DFT results

Calculations on P trapped at a vacancy of N in tantalum mononitride (space group No. 189) (P coordinated by 5 Ta and 2 N) with r²SCAN yield a vibrational energy ħω of P in the fixed host (lowest of three modes) of 59 meV, a vibrational energy ħω of P in the fixed host (middle of three modes) of 64 meV and a vibrational energy ħω of P in the fixed host (highest of three modes) of 65 meV. With r²SCAN, we obtain for interstitial P (P<sub>i</sub>) diffusion in titanium monosilicide (space group No. 62) (P at the maximum of the energy profile for [010] diffusion, with 2 Ti and 2 Si as neighbors) a vibrational energy ħω of P in the fixed host (lower of two modes across the path) of 41 meV and a vibrational energy ħω of P in the fixed host (higher of two modes across the path) of 75 meV.